Computed values

transition-state theory on HSE06-D3(BJ)//r2SCAN+rVV10 with a CCSD(T) cluster correction gives the etch step (*O)3Si(CF3) + HF(g) → (*O)3SiF + CHF3(g) (HF replacing CF3) on SiO2(101) surface in the α-cristobalite phase with a silanol number of 4.9 OH/nm² (single silanols) (A_cell = 1.63 nm²) (remark: r2SCAN+rVV10 missed its lab check on barriers) a log base 10 of the number of barrier crossings per second per open site from the gas at 250 °C and 1 Torr of -16.9, a log base 10 of the number of barrier crossings per second per open site from the gas at 600 °C and 1 Torr of -8.9, a log₁₀[k(25 °C)/s⁻¹] for reaction from the adsorbed complex of -31.7, a log₁₀[k(250 °C)/s⁻¹] for reaction from the adsorbed complex of -12.4 and a log₁₀[k(600 °C)/s⁻¹] for reaction from the adsorbed complex of -2.2.
HISS predicts that N on O's site in InGaZnO4 (P2/m) (with its cations ordered, on the O site with 2 Ga + 2 Zn neighbours at a mean 1.99 Å, net spin 2 μB at charge +3 and 1 μB at charge +2) (remark: one charge is never the lowest (negative U); the spin is unsure; an unsure charge correction; this method missed its lab check) has an ε(3+/2+) − E_v of 1.57 eV and an E_c − ε(3+/2+) of 2.47 eV.
rev-vdW-DF2 gives a 4-atom Ta cluster on bare Si(100), with buckled dimers (p(2×2)) (lowest form found, unreacted with the surface) (remark: the same calculation in r2SCAN+rVV10 missed its lab check; an atom lies within the surface; rests on an intact structure that is metastable against reacting with the surface; the flat form isn't level) a binding energy relative to separate adsorbed clusters of 2 and 2 atoms (positive if bound) of 3.00 eV.
PBEsol + Landauer transport predicts that Ti-decorated Σ11 (113)[1-10] STGB of FCC Ir (substitutional at Ir site, 2.72 solute atoms/nm²) (remark: the same calculation in r2SCAN missed its lab check on pure metals' clean boundaries; the solute hardly binds there; the solute's site lies off the boundary plane; may not be converged) has a solute contribution to the specific grain boundary resistance of 0.176 fΩ m², a RA product of 0.455 fΩ m², a mean electron reflection probability of 48.2 % and an areal Landauer conductance of 1.061 ×10¹⁵ S/m².